Computed values

nitrogen substituting for oxygen in amorphous indium zinc oxide with In:Zn = 1:1, O site whose first shell was Zn (1.92, 1.96, 2.04 Å) and In (2.21 Å), electron chemical potential at the CBM, atomic chemical potentials set by ½N2 and ½O2 by HSE06 (relaxed in HSE06) (remark: a learned potential made the glass; not checked against measurements, and a related check on crystals missed; one site in one model) → formation energy at charge 0 4.69 eV, formation energy at charge -1 4.28 eV